Calculated properties

crystal  symmetry  functional  crystallographic density Dx [g/cm³]  formation energy ΔEcp relative to the most competing phases [meV atom⁻¹]  E_coh [eV atom⁻¹]  DOS at EF [per eV per atom]
PbZr₄C₂  Cmcm  r2SCAN+rVV10  8.09  88  6.79  0.38
MnZn₇Cd₂₄O₃₂  Cm  DFT (r2SCAN)  6.41  66  3.33  0.07